TiGeSiO6 (P2), -2% uniaxial strain along [010] by GLLB-SC (remark: doubtful) → average electron effective mass 4.40 m_0
SnSi2C3 (Cm) by PBEsol → average electron effective mass 0.31 m_0
cubic cesium tin bromide (Pm-3m), under biaxial strain of +0.5% in the (110) plane by LDA (remark: doubtful: the gap is so narrow that the bands may be inverted) → average electron effective mass 0.07 m_0
monoclinic Zn2SO4 (P2/c), under biaxial strain of -0.75% in the (001) plane by LDA → average electron effective mass 0.39 m_0
Pb2HfTiO6 (R3m) by PW91 → average electron effective mass 1.24 m_0
orthorhombic Si2GeO6 (C222), under biaxial strain of +2% in the (010) plane by mBJ → average electron effective mass 0.62 m_0
monoclinic W2AlCuO8 (C2/c) by PBEsol → average electron effective mass 1.54 m_0
Ge3SiO8 (C2/m), -2.4% uniaxial strain along [001], other dimensions held by r2SCAN → average electron effective mass 0.33 m_0
orthorhombic Al2GaBN4 (Pmm2) by r2SCAN → average electron effective mass 0.40 m_0
cubic GeC7 (P-43m), under biaxial strain of +1% in the (001) plane by PBEsol → average electron effective mass 0.42 m_0
tetragonal ZrHf3O8 (I-42m), under uniaxial strain of +2% in the [001] direction by vdW-DF-cx → average electron effective mass 0.90 m_0
orthorhombic PbTi2Ba3O9 (Amm2) by r2SCAN → average electron effective mass 0.55 m_0